Computed values

Formula  System  Method  Remark  Radius of the largest interstitial hole, to the nearest nucleus [Å]
Σ17 (530)[001] symmetric tilt grain boundary in C11b MoSi2  -  r2SCAN  -  2.14
antiphase boundary on (0 1 1) with displacement vector 1/2[1 0 0] in fluorite AuAl2  -  r2SCAN  -  2.61
the Σ7 (321)[-111] symmetric tilt grain boundary in diamond-cubic C  -  r2SCAN  -  1.83
[1-10]-axis Σ17 (223) STGB in Si (A4, diamond structure)  -  r2SCAN  a lower structure may exist; may depend on the cell's size  2.86
Σ5 (11 7 0)/(13 1 0)[001] asymmetric tilt grain boundary in bcc Mo  -  r2SCAN  -  2.17
the Σ83 (119)[1-10] symmetric tilt grain boundary in rock-salt MgO  -  r2SCAN  -  3.30
Σ11 (332) symmetrical tilt grain boundary with a [1-10] tilt axis in body-centered cubic tungsten  -  r2SCAN  -  2.06
Σ61 (11 1 0)[001] symmetric tilt grain boundary in bcc Ta  -  r2SCAN  -  2.45
the Σ43 (335)[1-10] symmetric tilt grain boundary in fcc Au  -  r2SCAN  a lower structure may exist  2.25
(112)[1-10] symmetric tilt boundary of C11b-WSi2  -  r2SCAN  -  2.30
(103) twin boundary in C54 TiSi2  with a the shortest axis and c the longest  r2SCAN  -  1.96
the Σ21 (111) twist grain boundary in fluorite CoSi2  -  r2SCAN  may include another fault beside the boundary; a lower structure may exist  2.29
Σ51 [1-10](117) symmetric tilt boundary in a bicrystal of fcc iridium  -  r2SCAN  -  2.14
Σ5 (210)[001] symmetric tilt grain boundary in rock-salt HfN  -  r2SCAN  -  2.23
Sc-rich antiphase boundary on (1 0 0) with displacement vector 1/2[1 -1 0] in L12 Al3Sc  -  r2SCAN  -  2.05
(11-25) twin in WC-type MoP  -  r2SCAN  -  2.22